DFT results

| formula | symmetry | functional | remark | energy of mixing from Ba4AuPSeS and Ba4AuPTeS in the Pm structure [meV/atom] |
|---|---|---|---|---|
| ordered Ba4AuPTe0.5Se0.5S | Pm, #6 | r2SCAN0 | doubtful: it includes the strain energy of another functional's geometry | -12.72 |